Simulation summary

[DFT (LDA)] cubic In3Sb (space group Pm-3m, cubic), neutral Sb vacancy (V(Sb)), 32-atom simulation cell: density of states within about 0.4 eV of the Fermi level = 0.484 states/eV per atom
[DFT (PBE)] tetragonal AlTi4Si3 (space group I4/mmm, tetragonal), As at the Si position (As(Si)) (next to 4 Si and 8 Ti), 16.7% As-doped: density of states within about 0.4 eV of the Fermi level = 0.642 states/eV per atom
[DFT (LDA)] rock salt YS, neutral Y vacancy (V(Y)), 32-atom simulation cell: density of states within about 0.4 eV of the Fermi level = 0.426 states/eV per atom
[DFT (r2SCAN)] Sn2Si3CGe4 (space group Imm2), In substituting for Si (site 3 of 3), 1 in 9: density of states within about 0.4 eV of the Fermi level = 0.152 states/eV per atom
[DFT (r2SCAN)] Co9S8 (space group Fm-3m), Ga substituting for Co (6-fold site), 1 in 18: density of states within about 0.4 eV of the Fermi level = 0.542 states/eV per atom
[DFT (PBE)] trigonal SnSiGe2 (space group P3m1, trigonal), Nb at the Sn position (Nb(Sn)), +2% biaxial strain in the (0001) plane, 1/9 doping: density of states within about 0.4 eV of the Fermi level = 0.169 states/eV per atom
[DFT (PBE)] TaNbN2 (space group P-6m2), neutral N vacancy, 36-atom cell: density of states within about 0.4 eV of the Fermi level = 0.265 states/eV per atom
[r2SCAN+D3(BJ)] Mo3ReS6Se2 (space group Cm), neutral Mo interstitial, 24-atom cell (remark: doubtful: the cells may differ in a second way, such as a distortion that only some of them made, so their differences needn't come from the stated change): density of states within about 0.4 eV of the Fermi level = 0.330 states/eV per atom
[PW91] HfZrTaSe6, sheet: density of states within about 0.4 eV of the Fermi level = 0.324 states/eV per atom
[DFT (LDA)] trigonal PtSeTe (space group P3m1, trigonal) (remark: doubtful): density of states within about 0.4 eV of the Fermi level = 0.331 states/eV per atom
[r2SCAN+SOC] Ta4NbN5 (space group P-6m2): density of states within about 0.4 eV of the Fermi level = 0.045 states/eV per atom
[DFT (PBE)] hexagonal Co3Ti3Ge2Si (space group P-6, hexagonal): density of states within about 0.4 eV of the Fermi level = 0.744 states/eV per atom